DFT results

solid Zr2(C12H22N2Si2)2(NMe2)4, molecular solid crystallizing in C2/c, primitive cell containing 2 formula units; rev-vdW-DF2; mean Zr-N bond length: 2.185 Å; mean Zr-C bond length: 2.745 Å; mean Zr···Zr distance of bridged pairs: 3.619 Å; closest intermolecular C···H contact: 2.80 Å; shortest intermolecular d(H···H): 2.25 Å; shortest intermolecular d(C···C): 3.53 Å